Simulation summary

With r2SCAN, we obtain for an In atom (bonded to 5 O; to 4 O without the defect; 2.58 Å from the defect) at interstitial H (charge -1; as a hydroxyl; nearest metals Ga at 2.3 Å, Ga at 2.5 Å, In at 2.6 Å, Ga at 2.6 Å and In at 2.9 Å) in amorphous In-Ga oxide (In:Ga = 1:1) (remark: not checked against measurements; a learned potential made the glass; metals trap two of the electrons, and in HSE06 such forms are almost never as stable as charge +1; includes a lasting rearrangement of the glass; without the cell's charged background, about 0.2 eV higher per unit of positive charge; with the core hole its sign may differ) an initial-state In 1s core-level binding energy shift relative to the In average in the defect-free film of 0.17 eV and an In 1s binding energy shift without final-state effects, relative to the same atom in the absence of the defect of -0.57 eV. Calculations on an In atom (bonded to 5 O; 3.18 Å from the defect) at an O vacancy holding one H (charge -1; as H on metal; the missing O was bonded to 3 In; nearest metals In at 1.7 Å, In at 1.9 Å, In at 2.3 Å, Zn at 3.0 Å and In at 3.8 Å) in a-InZnO (In:Zn = 5:1) with r2SCAN (remark: not checked against measurements; a learned potential made the glass; it may ionize in a larger cell; metals trap two of the electrons, and in HSE06 such forms are almost never as stable as charge +1; without the cell's charged background, about 0.2 eV higher per unit of positive charge; with the core hole its sign may differ) yield an initial-state In 1s core-level binding energy shift relative to the In average in the defect-free film of -0.29 eV and an In 1s binding energy shift without final-state effects, relative to the same atom in the absence of the defect of 0.04 eV. With r2SCAN, we obtain for an In atom (bonded to 5 O; 3.60 Å from the defect) at interstitial H (charge -1; as H on metal; nearest metals Ga at 1.6 Å, In at 2.1 Å, In at 2.6 Å, In at 3.2 Å and In at 3.5 Å) in a-InGaO (In:Ga = 2:1) (remark: not checked against measurements; a learned potential made the glass; usually not the lowest form at this charge; without the cell's charged background, about 0.2 eV higher per unit of positive charge; with the core hole its sign may differ) an initial-state In 1s core-level binding energy shift relative to the In average in the defect-free film of 0.09 eV and an In 1s binding energy shift without final-state effects, relative to the same atom in the absence of the defect of -0.07 eV. Calculations on an In atom (bonded to 6 O; to 5 O without the defect; 3.76 Å from the defect) at interstitial H (charge -1; as H on metal; nearest metals In at 1.8 Å, In at 2.2 Å, In at 2.8 Å, Ga at 3.6 Å and In at 3.6 Å) in non-crystalline In–Ga–Zn oxide with [In]:[Ga]:[Zn] = 3:1:1 with r2SCAN (remark: not checked against measurements; a learned potential made the glass; the structure isn't a minimum in HSE06; usually not the lowest form at this charge; includes a lasting rearrangement of the glass; without the cell's charged background, about 0.2 eV higher per unit of positive charge; with the core hole its sign may differ) yield an initial-state In 1s core-level binding energy shift relative to the In average in the defect-free film of 0.35 eV and an In 1s binding energy shift without final-state effects, relative to the same atom in the absence of the defect of -0.14 eV. Calculations on an In atom (bonded to 5 O; 2.58 Å from the defect) at interstitial H (charge -1; as a hydroxyl; nearest metals In at 2.4 Å, Ga at 2.5 Å, In at 2.5 Å, In at 2.6 Å and Zn at 2.7 Å) in non-crystalline In–Ga–Zn oxide with [In]:[Ga]:[Zn] = 4:1:1 with r2SCAN (remark: not checked against measurements; a learned potential made the glass; it may ionize in a larger cell; metals trap two of the electrons, and in HSE06 such forms are almost never as stable as charge +1; includes a lasting rearrangement of the glass; without the cell's charged background, about 0.2 eV higher per unit of positive charge; with the core hole its sign may differ) yield an initial-state In 1s core-level binding energy shift relative to the In average in the defect-free film of 0.34 eV and an In 1s binding energy shift without final-state effects, relative to the same atom in the absence of the defect of 0.31 eV. With r2SCAN, we obtain for an In atom (with a share of the trapped electrons; neighbours O at 2.14, 2.17, 2.22 and 2.37 Å; nearest metal Zn at 2.55 Å; 3.0 Å from the defect) at an O vacancy holding one H (charge -1; as H on metal; the missing O was bonded to 4 Zn; nearest metals Zn at 1.9 Å, Zn at 1.9 Å, Zn at 2.0 Å, Zn at 2.5 Å and In at 3.0 Å) in a-InZnO (In:Zn = 1:5) (remark: not checked against measurements; a learned potential made the glass; it may ionize in a larger cell; metals trap two of the electrons, and in HSE06 such forms are almost never as stable as charge +1; without the cell's charged background, about 0.2 eV higher per unit of positive charge; with the core hole its sign may differ) an initial-state In 1s core-level binding energy shift relative to the In average in the defect-free film of 0.00 eV and an In 1s binding energy shift without final-state effects, relative to the same atom in the absence of the defect of -0.31 eV. Calculations on an In atom (bonded to 5 O; 2.31 Å from the defect) at an O vacancy (charge +2; the missing O was bonded to 1 In and 3 Zn; nearest metals Zn at 2.2 Å, In at 2.3 Å, Zn at 2.3 Å, Zn at 2.9 Å and Zn at 3.7 Å) in non-crystalline In–Ga–Zn oxide with [In]:[Ga]:[Zn] = 5:1:6 with r2SCAN (remark: not checked against measurements; a learned potential made the glass; includes a lasting rearrangement of the glass; without the cell's charged background, about 0.2 eV higher per unit of positive charge; with the core hole its sign may differ) yield an initial-state In 1s core-level binding energy shift relative to the In average in the defect-free film of 0.45 eV and an In 1s binding energy shift without final-state effects, relative to the same atom in the absence of the defect of -0.09 eV. With r2SCAN, we obtain for an In atom (bonded to 6 O; 3.74 Å from the defect) at an O vacancy with one H 6.8 Å away (charge +1; as H on metal; the missing O was bonded to 2 In, 1 Ga and 1 Zn; the metals nearest to the vacant site are Zn at 1.9 Å, In at 1.9 Å, Ga at 2.3 Å, In at 2.5 Å and In at 3.4 Å) in amorphous In-Ga-Zn oxide (In:Ga:Zn = 3:2:1) (remark: not checked against measurements; a learned potential made the glass; includes a lasting rearrangement of the glass; without the cell's charged background, about 0.2 eV higher per unit of positive charge; with the core hole its sign may differ) an initial-state In 1s core-level binding energy shift relative to the In average in the defect-free film of 0.05 eV and an In 1s binding energy shift without final-state effects, relative to the same atom in the absence of the defect of 0.03 eV. Calculations on an In atom (bonded to 5 O; to 6 O without the defect; 2.60 Å from the defect) at an O vacancy holding one H (charge +1; as H on metal; the missing O was bonded to 3 In; nearest metals In at 2.2 Å, In at 2.5 Å, In at 2.6 Å, In at 2.8 Å and Ga at 3.0 Å) in amorphous In-Ga oxide (In:Ga = 3:1) with r2SCAN (remark: not checked against measurements; a learned potential made the glass; without the cell's charged background, about 0.2 eV higher per unit of positive charge; with the core hole its sign may differ) yield an initial-state In 1s core-level binding energy shift relative to the In average in the defect-free film of 0.53 eV and an In 1s binding energy shift without final-state effects, relative to the same atom in the absence of the defect of 0.36 eV. Calculations on an In atom (with a share of the trapped electrons; neighbours O at 2.20, 2.27, 2.28, 2.29 and 2.41 Å; nearest metal Ga at 2.86 Å; 1.78 Å from the defect) at an O vacancy with one H 2.3 Å away (charge -1; as H on metal; the missing O was bonded to 2 In and 1 Ga; the metals nearest to the vacant site are Ga at 1.4 Å, In at 1.8 Å, In at 2.2 Å, Ga at 3.3 Å and Zn at 3.5 Å) in a-InGaZnO4 (cooling rate 3 K/ps) with r2SCAN (remark: not checked against measurements; a learned potential made the glass; metals trap two of the electrons, and in HSE06 such forms are almost never as stable as charge +1; without the cell's charged background, about 0.2 eV higher per unit of positive charge; with the core hole its sign may differ) yield an initial-state In 1s core-level binding energy shift relative to the In average in the defect-free film of 0.59 eV and an In 1s binding energy shift without final-state effects, relative to the same atom in the absence of the defect of 0.45 eV. Calculations on an In atom (bonded to 5 O and 1 H; to 5 O without the defect; 2.03 Å from the defect) at interstitial H (charge -1; as H on metal; nearest metals In at 1.8 Å, In at 2.0 Å, Zn at 2.4 Å, Zn at 2.7 Å and In at 3.2 Å) in non-crystalline In–Ga–Zn oxide with [In]:[Ga]:[Zn] = 2:1:2 with r2SCAN (remark: not checked against measurements; a learned potential made the glass; usually not the lowest form at this charge; without the cell's charged background, about 0.2 eV higher per unit of positive charge; with the core hole its sign may differ) yield an initial-state In 1s core-level binding energy shift relative to the In average in the defect-free film of -0.01 eV and an In 1s binding energy shift without final-state effects, relative to the same atom in the absence of the defect of 0.15 eV. Calculations on an In atom (bonded to 6 O; 3.70 Å from the defect) at interstitial H (charge -1; as a hydroxyl; nearest metals Zn at 2.5 Å, In at 2.6 Å, In at 2.8 Å, In at 2.9 Å and In at 3.3 Å) in non-crystalline In–Ga–Zn oxide with [In]:[Ga]:[Zn] = 10:1:1 with r2SCAN (remark: not checked against measurements; a learned potential made the glass; it may ionize in a larger cell; metals trap two of the electrons, and in HSE06 such forms are almost never as stable as charge +1; without the cell's charged background, about 0.2 eV higher per unit of positive charge; with the core hole its sign may differ) yield an initial-state In 1s core-level binding energy shift relative to the In average in the defect-free film of 0.20 eV and an In 1s binding energy shift without final-state effects, relative to the same atom in the absence of the defect of 0.28 eV. Calculations on an In atom (bonded to 5 O; to 6 O without the defect; 2.64 Å from the defect) at an O vacancy (charge +2; the missing O was bonded to 3 In and 1 Zn; nearest metals Zn at 2.1 Å, In at 2.5 Å, In at 2.6 Å, In at 2.8 Å and Zn at 3.1 Å) in non-crystalline In–Ga–Zn oxide with [In]:[Ga]:[Zn] = 5:1:3 with r2SCAN (remark: not checked against measurements; a learned potential made the glass; includes a lasting rearrangement of the glass; without the cell's charged background, about 0.2 eV higher per unit of positive charge; with the core hole its sign may differ) yield an initial-state In 1s core-level binding energy shift relative to the In average in the defect-free film of 0.15 eV and an In 1s binding energy shift without final-state effects, relative to the same atom in the absence of the defect of 0.11 eV. Calculations on an In atom (bonded to 6 O; 3.84 Å from the defect) at an O vacancy (charge +2; the missing O was bonded to 3 In and 1 Zn; nearest metals In at 2.0 Å, Zn at 2.4 Å, In at 2.5 Å, In at 2.6 Å and Zn at 3.2 Å) in a-InZnO (In:Zn = 2:1) with r2SCAN (remark: not checked against measurements; a learned potential made the glass; without the cell's charged background, about 0.2 eV higher per unit of positive charge; with the core hole its sign may differ) yield an initial-state In 1s core-level binding energy shift relative to the In average in the defect-free film of -0.20 eV and an In 1s binding energy shift without final-state effects, relative to the same atom in the absence of the defect of -0.15 eV. With r2SCAN, we obtain for an In atom (neighbours O at 2.08, 2.11, 2.14 and 2.33 Å; H at 1.81 Å; nearest metal In at 3.28 Å; 1.81 Å from the defect) at an O vacancy holding two H (charge 0; as two H on metals; the missing O was bonded to 4 In; nearest metals In at 2.0 Å, In at 2.2 Å, In at 2.3 Å, In at 2.4 Å and In at 3.3 Å) in amorphous In2O3 (remark: not checked against measurements; a learned potential made the glass; with the core hole its sign may differ) an initial-state In 1s core-level binding energy shift relative to the In average in the defect-free film of 0.07 eV and an In 1s binding energy shift without final-state effects, relative to the same atom in the absence of the defect of -0.27 eV. With r2SCAN, we obtain for an In atom (bonded to 5 O; 2.77 Å from the defect) at an O vacancy (charge +2; the missing O was bonded to 4 In; nearest metals In at 2.3 Å, In at 2.5 Å, In at 2.7 Å, In at 2.8 Å and Zn at 3.1 Å) in a-InZnO (In:Zn = 1:1) (remark: not checked against measurements; a learned potential made the glass; includes a lasting rearrangement of the glass; without the cell's charged background, about 0.2 eV higher per unit of positive charge; with the core hole its sign may differ) an initial-state In 1s core-level binding energy shift relative to the In average in the defect-free film of 0.32 eV and an In 1s binding energy shift without final-state effects, relative to the same atom in the absence of the defect of 0.38 eV. With r2SCAN, we obtain for an In atom (bonded to 5 O and 1 H; to 6 O without the defect; 2.08 Å from the defect) at an O vacancy with one H 3.4 Å away (charge -1; as H on metal; the missing O was bonded to 2 In, 1 Ga and 1 Zn; the metals nearest to the vacant site are In at 1.5 Å, In at 1.8 Å, In at 2.6 Å, In at 2.8 Å and Ga at 3.4 Å) in non-crystalline In–Ga–Zn oxide with [In]:[Ga]:[Zn] = 2:3:1 (remark: not checked against measurements; a learned potential made the glass; metals trap two of the electrons, and in HSE06 such forms are almost never as stable as charge +1; without the cell's charged background, about 0.2 eV higher per unit of positive charge; with the core hole its sign may differ) an initial-state In 1s core-level binding energy shift relative to the In average in the defect-free film of 0.92 eV and an In 1s binding energy shift without final-state effects, relative to the same atom in the absence of the defect of 0.76 eV. Calculations on an In atom (bonded to 5 O; 3.29 Å from the defect) at an O vacancy holding two H (charge 0; as two H on metals; the missing O was bonded to 2 In, 1 Ga and 1 Zn; nearest metals Zn at 2.1 Å, In at 2.2 Å, Ga at 2.3 Å, In at 2.4 Å and In at 3.3 Å) in non-crystalline In–Ga–Zn oxide with [In]:[Ga]:[Zn] = 1:2:1 with r2SCAN (remark: not checked against measurements; a learned potential made the glass; with the core hole its sign may differ) yield an initial-state In 1s core-level binding energy shift relative to the In average in the defect-free film of 0.20 eV and an In 1s binding energy shift without final-state effects, relative to the same atom in the absence of the defect of 0.06 eV. With r2SCAN, we obtain for an In atom (with a share of the trapped electrons; neighbours O at 2.14, 2.15 and 2.24 Å; nearest metal Zn at 2.52 Å; 1.83 Å from the defect) at an O vacancy with one H 2.7 Å away (charge -1; as H on metal; the missing O was bonded to 1 In, 1 Ga and 1 Zn; the metals nearest to the vacant site are Zn at 1.8 Å, In at 1.8 Å, In at 2.8 Å, In at 2.9 Å and Ga at 3.1 Å) in non-crystalline In–Ga–Zn oxide with [In]:[Ga]:[Zn] = 4:2:3 (remark: not checked against measurements; a learned potential made the glass; metals trap two of the electrons, and in HSE06 such forms are almost never as stable as charge +1; without the cell's charged background, about 0.2 eV higher per unit of positive charge; with the core hole its sign may differ) an initial-state In 1s core-level binding energy shift relative to the In average in the defect-free film of -0.05 eV and an In 1s binding energy shift without final-state effects, relative to the same atom in the absence of the defect of 0.19 eV. With r2SCAN, we obtain for an In atom (bonded to 4 O; to 5 O without the defect; 2.75 Å from the defect) at an O vacancy holding two H (charge 0; as two H on metals; the missing O was bonded to 2 In and 2 Zn; nearest metals Zn at 1.9 Å, In at 2.4 Å, Zn at 2.6 Å, In at 2.8 Å and Zn at 3.0 Å) in amorphous In-Zn oxide (In:Zn = 1:2) (remark: not checked against measurements; a learned potential made the glass; with the core hole its sign may differ) an initial-state In 1s core-level binding energy shift relative to the In average in the defect-free film of 0.35 eV and an In 1s binding energy shift without final-state effects, relative to the same atom in the absence of the defect of 0.22 eV. With r2SCAN, we obtain for an In atom (bonded to 6 O; 3.62 Å from the defect) at an O vacancy with one H 2.7 Å away (charge -1; as H on metal; the missing O was bonded to 1 In and 2 Ga; the metals nearest to the vacant site are Ga at 0.8 Å, In at 2.3 Å, Ga at 2.8 Å, Ga at 3.2 Å and Ga at 3.5 Å) in a-InGaO (In:Ga = 1:2) (remark: not checked against measurements; a learned potential made the glass; metals trap two of the electrons, and in HSE06 such forms are almost never as stable as charge +1; without the cell's charged background, about 0.2 eV higher per unit of positive charge; with the core hole its sign may differ) an initial-state In 1s core-level binding energy shift relative to the In average in the defect-free film of -0.33 eV and an In 1s binding energy shift without final-state effects, relative to the same atom in the absence of the defect of -0.30 eV. With r2SCAN, we obtain for an In atom (bonded to 6 O; 3.62 Å from the defect) (the lower in shift of 2 such) at interstitial H (charge -1; as H on metal; nearest metals Ga at 1.7 Å, In at 1.9 Å, In at 2.3 Å, Zn at 3.2 Å and Ga at 3.5 Å) in non-crystalline In–Ga–Zn oxide with [In]:[Ga]:[Zn] = 3:1:2 (remark: not checked against measurements; a learned potential made the glass; usually not the lowest form at this charge; without the cell's charged background, about 0.2 eV higher per unit of positive charge; with the core hole its sign may differ) an initial-state In 1s core-level binding energy shift relative to the In average in the defect-free film of -0.31 eV and an In 1s binding energy shift without final-state effects, relative to the same atom in the absence of the defect of -0.22 eV. Calculations on an In atom (bonded to 5 O; to 6 O without the defect; 2.34 Å from the defect) at an O vacancy (charge 0; the missing O was bonded to 2 In, 1 Ga and 1 Zn; nearest metals In at 2.3 Å, In at 2.4 Å, Zn at 2.5 Å, Ga at 3.0 Å and Zn at 3.2 Å) in non-crystalline In–Ga–Zn oxide with [In]:[Ga]:[Zn] = 2:1:3 with r2SCAN (remark: not checked against measurements; a learned potential made the glass; with the core hole its sign may differ) yield an initial-state In 1s core-level binding energy shift relative to the In average in the defect-free film of 0.17 eV and an In 1s binding energy shift without final-state effects, relative to the same atom in the absence of the defect of 0.22 eV. With r2SCAN, we obtain for an In atom (bonded to 4 O; to 5 O without the defect; 3.84 Å from the defect) at an O vacancy with two H 3.9 and 4.1 Å away (charge 0; as two H on metals; the missing O was bonded to 3 Ga; the metals nearest to the vacant site are Ga at 2.1 Å, Ga at 2.1 Å, Ga at 2.8 Å, Ga at 2.9 Å and Ga at 2.9 Å) in amorphous In-Ga oxide (In:Ga = 1:5) (remark: not checked against measurements; a learned potential made the glass; includes a lasting rearrangement of the glass; with the core hole its sign may differ) an initial-state In 1s core-level binding energy shift relative to the In average in the defect-free film of 0.17 eV and an In 1s binding energy shift without final-state effects, relative to the same atom in the absence of the defect of -0.34 eV.